| Formula | Symmetry | System | Functional | Remark | Result |
|---|---|---|---|---|---|
| Cd$_{2}$Mg$_{6}$S$_{5}$Te$_{3}$ | No. 156 | - | DFT (PBEsol) | - | hole mass (harmonic mean over directions) 0.328 m_e |
| C$_{6}$H$_{2}$I$_{2}$N$_{2}$O | No. 19 | - | TASK | - | hole mass (harmonic mean over directions) 2.382 m_e |
| alpha-tungsten(VI) chloride | - | +6.75% shear strain between [1-100] and [11-20] | DFT (LDA) | - | hole mass (harmonic mean over directions) 3.335 m_e |
| Ga$_{2}$Al$_{4}$P$_{3}$As$_{3}$ | No. 6 | - | DFT (LDA) | - | hole mass (harmonic mean over directions) 0.227 m_e |
| NaAlS$_{2}$ | No. 166 | on the lattice of AgAlS2 | PBEsol+U | - | hole mass (harmonic mean over directions) 0.754 m_e |
| GaB$_{3}$NPAs$_{2}$ | No. 8 | - | DFT (LDA) | - | hole mass (harmonic mean over directions) 0.279 m_e |
| KCNS | No. 57 | +3% uniaxial strain along [100] | DFT (PBEsol) | doubtful | hole mass (harmonic mean over directions) 1.545 m_e |
| carbon ditelluride (CTe$_{2}$) | No. 136 | - | rev-vdW-DF2 | - | hole mass (harmonic mean over directions) 0.480 m_e |
| C$_{7}$H$_{6}$N$_{2}$ | No. 4 | at 1 GPa | DFT (LDA) | doubtful | hole mass (harmonic mean over directions) 5.438 m_e |
| carbon dioxide (CO$_{2}$) | No. 136 | at 0.5 GPa | DFT (r2SCAN) | doubtful | hole mass (harmonic mean over directions) 2.753 m_e |
| Rb3KZn2Pb2 | Pm | - | DFT (r2SCAN) | - | hole mass (harmonic mean over directions) 1.063 m_e |
| Cd$_{5}$ZnS$_{3}$Se$_{3}$ | No. 156 | - | AM05 | - | hole mass (harmonic mean over directions) 0.268 m_e |
| C$_{9}$H$_{5}$N | No. 2 | +3% biaxial strain in the (010) plane, other dimensions held | r²SCAN+D3(BJ) | - | hole mass (harmonic mean over directions) 3.452 m_e; energy relative to the unstrained cell 2.695 meV/atom; mean in-plane stress, positive in tension 1.105 GPa |
| half-Heusler TiNiPb | No. 216 | - | SCAN+rVV10 | - | hole mass (harmonic mean over directions) 0.704 m_e |
| Cu$_{2}$GaAlS$_{2}$Se$_{2}$ | No. 5 | - | SCAN | - | hole mass (harmonic mean over directions) 0.498 m_e |
| C3H2F6O4S2 | P21 | at 4 GPa | r²SCAN+D3(BJ) | doubtful | hole mass (harmonic mean over directions) 6.312 m_e |
| scandium thiophosphate (ScPS$_{4}$) | No. 2 | -2.25% biaxial strain in the (001) plane | DFT (LDA) | - | hole mass (harmonic mean over directions) 1.146 m_e |
| TiSi$_{3}$O$_{8}$ | No. 10 | +1.5% biaxial strain in the (001) plane, other dimensions held | optB86b-vdW | - | hole mass (harmonic mean over directions) 1.569 m_e |
| KLaHfTiO$_{6}$ | No. 216 | - | DFT (r2SCAN) | doubtful | hole mass (harmonic mean over directions) 1.335 m_e |
| AgHgSI | Pmma | +2.4% biaxial strain in the (001) plane | LMBJ | doubtful | hole mass (harmonic mean over directions) 1.509 m_e |
| Sr$_{2}$CdZnO$_{2}$Te$_{2}$ | No. 156 | - | LAK | - | hole mass (harmonic mean over directions) 0.399 m_e |
| magnesium orthogermanate (Mg$_{2}$GeO$_{4}$) | No. 164 | - | BLYP | - | hole mass (harmonic mean over directions) 4.629 m_e |
| SnCl3Br | Pmn21 | at 2 GPa | DFT (r2SCAN) | - | hole mass (harmonic mean over directions) 1.660 m_e |
| Zn2CdHgSe4 | I-42m | - | mTASK | - | hole mass (harmonic mean over directions) 0.286 m_e |
| CaMgSn$_{2}$O$_{6}$ | No. 31 | - | mBJ | doubtful | hole mass (harmonic mean over directions) 2.646 m_e |
| beryllium telluride (BeTe) | No. 216 | - | DFT (r2SCAN) | - | hole mass (harmonic mean over directions) 0.285 m_e |
| BaAl2HfO6 | R32 | - | WC | - | hole mass (harmonic mean over directions) 1.044 m_e |
| Y$_{2}$SeO$_{6}$ | No. 121 | - | revTPSS | doubtful | hole mass (harmonic mean over directions) 1.890 m_e |
| C$_{6}$Br$_{2}$N$_{4}$S$_{2}$ | No. 14 | at 6 GPa | r²SCAN+D3(BJ) | - | hole mass (harmonic mean over directions) 2.075 m_e |
| LiYTi$_{2}$O$_{6}$ | No. 146 | - | DFT (PBEsol) | doubtful | hole mass (harmonic mean over directions) 6.433 m_e |
| Rb$_{3}$MnO$_{4}$ | No. 121 | - | DFT (r2SCAN) | doubtful | hole mass (harmonic mean over directions) 4.341 m_e |
| ScSeCl$_{7}$ | No. 1 | - | SG4 | doubtful | hole mass (harmonic mean over directions) 6.636 m_e |